Compound	Symmetry	Case	experimental value	Method	Remark	Result
diffusion of the interstitial F in bulk Al3Sc	-	-	-	DFT (r2SCAN)	this method missed its lab check	E_mig 0.59 eV
step Co(MeNC(Me)NMe)* → Co* + MeNC(Me)NMe* on the (110) facet of CoSi2 with mixed Co–Si termination	-	Me-amd: N,N'-dimethylacetamidinate	-	optB88-vdW//rev-vdW-DF2	this method puts whole depositions too far uphill	ΔE of reaction with adsorbates at infinite separation -0.50 eV
WCl2I3 + HI → WClI4 + HCl (gas-phase protonolysis)	-	-	-	transition-state theory with Eckart tunneling on ωB97M-V//ωB97X-D3(BJ)	this method missed its lab check on rates; strong spin-orbit coupling is left out	log10 of the bimolecular rate constant in cm³/(molecule·s) at 100 °C (high-pressure limit) -19.1; log10 of the bimolecular rate constant in cm³/(molecule·s) at 200 °C (high-pressure limit) -18.1; log10 of the bimolecular rate constant in cm³/(molecule·s) at 300 °C (high-pressure limit) -17.3; log10 of the bimolecular rate constant in cm³/(molecule·s) at 400 °C (high-pressure limit) -16.8
W	Im-3m	(211) surface, unreconstructed	W (Im-3m): mean surface energy = 2.765 J/m²	LDA on rescaled PBEsol geometries	not checked against measurements	surface energy σ 3.9 J/m²
polar orthorhombic (Pca21) ZrO2 with Mg on 6.25% of the cation sites and W on 6.25% of the cation sites	-	stress-free, one quasi-random Zr28Mg2W2O64 cell, uniform polarization reversal through the tetragonal structure	-	HSE06 on r2SCAN+rVV10 geometries	-	computed VBM–CBM gap (at the transition state) 4.3 eV
amorphous mixed oxide of indium, gallium and zinc in the atomic proportions 2:1:1	-	In atom (bonded to 5 O; to 6 O without the defect; 2.02 Å from the defect) at an O vacancy holding one H (charge -1; as H on metal; the missing O was bonded to 1 In, 1 Ga and 1 Zn; nearest metals Zn at 1.5 Å, Ga at 1.8 Å, In at 2.0 Å, Ga at 2.7 Å and Zn at 3.5 Å)	-	DFT (r2SCAN)	not checked against measurements; a learned potential made the glass; the structure isn't a minimum in HSE06; it may ionize in a larger cell; metals trap two of the electrons, and in HSE06 such forms are almost never as stable as charge +1; without the cell's charged background, about 0.2 eV higher per unit of positive charge; with the core hole its sign may differ	initial-state In 1s core-level shift (CLS) from the mean In binding energy in the defect-free film -0.10 eV; ΔEB(In 1s, initial state) with respect to the same site in the defect-free cell 0.58 eV
cubic Al	Fm-3m	Cu impurity on the (111) surface, unreconstructed, with the B step (close-packed, with a triangular microfacet), on the vicinal (332) surface with terraces 13.1 Å wide, one Cu per 8.5 Å of step, with Cu as an adatom on the terrace, in an fcc hollow	-	DFT (PBEsol)	not checked against measurements; on a coarse k-mesh	site energy referenced to the most favourable on-terrace adatom site 0.00 eV
SiH2I2* dissociating to SiH2I* + I* on Ni/Si-terminated NiSi(111) at 1.9 Me-amd/nm²	-	1.54 nm² cell, Me-amd: N,N'-dimethylacetamidinate	-	optB88-vdW//rev-vdW-DF2	the same calculation in rev-vdW-DF2 missed its lab check on clean surfaces' barriers; the layer rearranges into a higher form than its reference, and a lower one may exist; the saddle has no imaginary mode on a rigid slab; the search may have missed a lower arrangement of the layer; the barrier may be too low, as DFT didn't follow the whole path	ETS − E(separately adsorbed products) 1.29 eV